Computed values

Within HSE06+D3(BJ), KNa$_{2}$AuO [P4/mmm] (remark: doubtful: it includes the strain energy of another functional's geometry) is found to have an enthalpy of mixing ΔH$_{mix}$ from the Pm-3m end members K$_{3}$AuO and Na$_{3}$AuO of 33.05 meV/atom.